In the lab, MnCr2O4 (Fd-3m) shows a saturation moment per atom of 0.171 μB (spinel, net moment below Curie temperature, conical spiral structure). At the rSCAN level, spinel manganese(II) chromite shows a net moment of 0.14 μB per atom.
At the WC level, Al3Co3Ni2 [P4mm] shows a net moment of 0.43 μB per atom.
At the optB88-vdW level, WReS3Se [P3m1] shows a net moment of 0.09 μB per atom.
According to PBEsol, VFeSr2O6 [P4/mmm] (under 16 GPa pressure) has a net moment of 0.26 μB per atom.
At the HSE06 level, Sn2FeNaO6 [C2/c] (ferromagnetic (001) sheets with alternating magnetization) shows a net moment of 0.00 μB per atom.
At the PBEsol level, Sn2MnMgH6 [Amm2] shows a net moment of 0.25 μB per atom.
At the PBEsol level, a freestanding sheet of TiBr3 (titanium(III) bromide) (-1.5% uniaxial strain along the shortest lattice vector) shows a net moment of 0.25 μB per atom.
At the PBE level, Bi2Co2BaO [P4/mmm] (biaxially strained by -2.25% in the (001) plane) shows a net moment of 0.55 μB per atom.
According to rSCAN, Pd2CoFe [Fm-3m] has a net moment of 1.44 μB per atom.
At the PBE level, V2Ni12P7 [P-6] shows a net moment of 0.00 μB per atom.
According to PBEsol, Gd2O2Te (gadolinium oxytelluride) [I4/mmm] has a net moment of 2.80 μB per atom.
At the PBE+U level, CrCdNa2F7 [Ima2] shows a net moment of 0.27 μB per atom.